First-principles data

| Formula | Symmetry | System | Theory | Strain-induced change in total energy [meV per atom] | Mean in-plane stress σ_∥ (positive = tensile) [GPa] |
|---|---|---|---|---|---|
| 2H-CuInO2 | P63/mmc | -3% biaxial strain in the (0001) plane | PBE+D3 | 15.25 | -5.827 |